zinc-blende GaP (No. 216), vacancy on the gallium sublattice, charge 0, spin 3/2, about Td symmetry / PBEsol on HSE06 geometries (remark: such values missed their lab check; not corrected for spin contamination; values under 150 MHz may be the supercell's) / spin-spin dipolar zero-field splitting parameter D 0.00 MHz / magnitude of the spin-spin contribution to the fine-structure parameter E 0.00 MHz
wurtzite AlN (No. 186), aluminum-on-nitrogen antisite defect, charge +1, spin 3/2, about C3v symmetry / r2SCAN on HSE06 geometries (remark: such values missed their lab check; not corrected for spin contamination; values under 150 MHz may be the supercell's) / spin-spin dipolar zero-field splitting parameter D -141 MHz / magnitude of the spin-spin contribution to the fine-structure parameter E 0.00 MHz